DFT results

## GeHfSn2Zr5 (Amm2)
PBEsol results
formation enthalpy: -0.65 eV/atom

## Cr2PdTe6 (P-31m)
rVV10 results
formation enthalpy: -0.17 eV/atom

## SrGeF6 (R-3m)
PET-MAD-S 1.6 (machine-learned potential) results
formation enthalpy: -3.35 eV/atom

## Sr4HfTi3O11 (Pm)
r²SCAN+D3(BJ)-ATM results
remark: doubtful: it includes the strain energy of another functional's geometry
formation enthalpy: -3.39 eV/atom

## Au2Mn2NNi4 (I4/mmm)
OFR2 results
remark: not the ground state; doubtful: it includes the strain energy of another functional's geometry
formation enthalpy: -0.14 eV/atom

## In2Al5GaB2P10 (Cm)
r2SCAN results
remark: doubtful: it includes the strain energy of another functional's geometry
formation enthalpy: -0.38 eV/atom

## Cd2HgMg2Te6Zn (Cm)
HSE06 results
formation enthalpy: -0.68 eV/atom

## Co2CuRu (I-4m2)
PBEsol results
remark: doubtful
formation enthalpy: 0.26 eV/atom

## CdHg3S2SeTe (Amm2)
rVV10 results
remark: doubtful: it includes the strain energy of another functional's geometry
formation enthalpy: -0.21 eV/atom

## GeLa4Sb (P2_1/m)
PBEsol results
remark: doubtful: it relaxed to a cell whose proportions differ from the given one's by over 8%
formation enthalpy: -0.73 eV/atom

## GeSb2Te4 (Pbam)
LDA results
remark: doubtful: it includes the strain energy of another functional's geometry
formation enthalpy: 0.01 eV/atom
lab value: GeSb2Te4 (layered tetradymite-like, R-3m): formation enthalpy = -79.14 kJ/mol (298 K, silver-saturated, extrapolated from 455-505 K, EMF of galvanic cells)

## S5TeZn6 (P31m)
PET-OMAD-S (machine-learned potential) results
formation enthalpy: -0.73 eV/atom